* amorphous InGaZnO4 (a-InGaZnO4), O atom (bonded to 2 In, 1 Ga and 1 Zn; 3.07 Å from the defect) at interstitial H (charge +1; as a hydroxyl; nearest metals In at 2.5 Å, Ga at 2.6 Å, Ga at 2.7 Å, Zn at 2.7 Å and In at 3.0 Å): DFT-r2SCAN (remark: not checked against measurements; a learned potential made the glass; without the cell's charged background, about 0.2 eV higher per unit of positive charge; with the core hole its sign may differ) initial-state contribution to the O 1s binding energy shift from the average over O atoms in the defect-free film 0.39 eV, defect-induced initial-state shift in the O 1s binding energy of the same atom 0.08 eV
* amorphous oxide of In and Ga in the atomic ratio 1:2, O atom (bonded to 2 In and 1 Ga; 2.73 Å from the defect) at interstitial H (charge -1; as H on metal; nearest metals Ga at 1.5 Å, Ga at 2.1 Å, In at 2.8 Å, Ga at 2.8 Å and In at 2.9 Å): DFT-r2SCAN (remark: not checked against measurements; a learned potential made the glass; usually not the lowest form at this charge; without the cell's charged background, about 0.2 eV higher per unit of positive charge; with the core hole its sign may differ) initial-state contribution to the O 1s binding energy shift from the average over O atoms in the defect-free film 0.12 eV, defect-induced initial-state shift in the O 1s binding energy of the same atom 0.04 eV
* amorphous In-Ga-Zn oxide (In:Ga:Zn = 4:2:3), O atom (neighbours Zn at 1.96 Å (which has 4 O), Ga at 2.02 Å (3 O), Zn at 2.06 Å (4 O), In at 2.09 Å (6 O); 3.17 Å from the defect) at an O vacancy holding one H (charge -1; as H on metal; the missing O was bonded to 1 In, 1 Ga and 1 Zn; nearest metals Ga at 1.4 Å, In at 1.8 Å, Zn at 2.2 Å, In at 3.2 Å and Zn at 3.3 Å): DFT-r2SCAN (remark: not checked against measurements; a learned potential made the glass; it may ionize in a larger cell; metals trap two of the electrons, and in HSE06 such forms are almost never as stable as charge +1; without the cell's charged background, about 0.2 eV higher per unit of positive charge; with the core hole its sign may differ) initial-state contribution to the O 1s binding energy shift from the average over O atoms in the defect-free film 0.00 eV, defect-induced initial-state shift in the O 1s binding energy of the same atom -0.47 eV
* amorphous In2O3 (a-In2O3), O atom (bonded to 4 In; 3.01 Å from the defect) at an O vacancy holding one H (charge -1; as H on metal; the missing O was bonded to 3 In; nearest metals In at 2.1 Å, In at 2.4 Å, In at 2.5 Å, In at 3.2 Å and In at 3.6 Å): DFT-r2SCAN (remark: not checked against measurements; a learned potential made the glass; it may ionize in a larger cell; metals trap two of the electrons, and in HSE06 such forms are almost never as stable as charge +1; includes a lasting rearrangement of the glass; without the cell's charged background, about 0.2 eV higher per unit of positive charge; with the core hole its sign may differ) initial-state contribution to the O 1s binding energy shift from the average over O atoms in the defect-free film 0.30 eV, defect-induced initial-state shift in the O 1s binding energy of the same atom -0.27 eV